Calculated properties

[r2SCAN, against HSE06's band edges] K2Zn3S4 (space group Ibam), P_S defect: donor ionisation energy (E_C − E_D) = 2.51 eV, acceptor ionization energy of the dopant = 1.48 eV, deepest defect level measured from the nearest band edge = 1.48 eV
[vdW-DF3-opt2] Zr2CCl2 (space group R-3m): energy per unit area required to peel a layer from the bulk = 16.9 meV/Å²
[DFT-r2SCAN] Er2Co2Tl (space group Cmmm): average volume per atom = 20.4 Å3/atom
[r2SCAN+rVV10] YBCl (space group P-3m1): E_form = -1.53 eV atom⁻¹
[PBEsol] Si: silicon with 1 Au, 2 C and 2 H added, and 2 Si removed, structure 3a953e: total energy change from the initial state = -0.42 eV
[r2SCAN with spin-orbit coupling, ΔSCF scaled to measurement] Cs2LiScCl6 (space group R-3m): A-band excitation energy of Bi(III) = 3.74 eV
[PBE segregation energy in McLean's isotherm] Cu(0.15% Y) alloy with 60 nm grains separated by Σ5(100) twist boundaries: intragranular solute content X_g = 0.029 at%
[DFT-r2SCAN] Pt4BiAs4P2 (space group Cc): theoretical density = 10.92 g/cm³, E_coh = 4.47 eV atom⁻¹, N(E_F) = 0.233 per eV per atom
[DFT-r2SCAN] Cu: the Cu(111) surface with 1 Cl, 2 O and 1 H added, structure 820a7a: total energy change from the initial state = -1.10 eV
[RPBE] Os3Sn/Os(0001) system at a strain of +0.4% and a temperature of 125 °C: CO adsorption energy E_ads = -1.47 eV
[DFT-PBE] Th3Ga4(001) (space group P-4m2): E_surf = 1.04 J m-2
[r2SCAN+D4] LiBiO2 (space group C2/c): theoretical density = 7.17 g/cm³, energy relative to the most stable decomposition products = -20 meV per atom
[DFT-HSE06] TlSbO2 (space group P2_1/m): theoretical direct gap E_g^dir = 3.29 eV
[DFT-r2SCAN] Ac2Pt (space group R-3m): theoretical density = 9.11 g/cm³, energy relative to the most stable decomposition products = 5 meV per atom, E_coh = 5.14 eV atom⁻¹, N(E_F) = 0.88 per eV per atom
[r2SCAN+U] Pb2MnO6 (space group P312): magnetization M = 0.00 μB per atom
[DFT-r2SCAN] Li3AlSe3 (space group P3m1): theoretical density = 3.15 g/cm³, energy relative to the most stable decomposition products = 90 meV per atom, E_coh = 3.52 eV atom⁻¹
[r2SCAN+rVV10] Ba2PdAg(110) (space group Fm-3m): E_surf = 0.61 J m-2
[PBE hop and exchange barriers with kinetic Monte Carlo] Ag on Ag(100) at +2% strain, at 260 K and 0.05 ML/s: atoms entering the seed layer via the exchange mechanism = 0.0 %
[r2SCAN+rVV10, against HSE06's band edges] LiYTe2 (space group R-3m), H_i defect: deepest defect level measured from the nearest band edge = 0.70 eV, donor ionisation energy (E_C − E_D) = 0.88 eV, H_i acceptor level above the VBM = 0.70 eV
[r2SCAN+rVV10] Nb3Sn7 (space group P-1): theoretical density = 7.92 g/cm³, energy relative to the most stable decomposition products = 53 meV per atom, E_coh = 4.55 eV atom⁻¹, N(E_F) = 0.49 per eV per atom
[HSE06, with the vacuum from r2SCAN+rVV10] InOCl (space group Pmmn), (001) surface, against: CdTe: E_vac − E_VBM (HSE06) = 8.75 eV, HSE06 electron affinity = 4.80 eV
[r2SCAN+rVV10] LiScAu2(111) (space group Fm-3m): E_surf = 1.24 J m-2
[DFT-r2SCAN] Ca2PN3 (space group Cmce): theoretical density = 3.38 g/cm³, energy relative to the most stable decomposition products = -228 meV per atom, E_coh = 4.98 eV atom⁻¹
[DFT-r2SCAN] Ra2BaZrO5 (space group P4/nmm): magnetization M = 0.00 μB per atom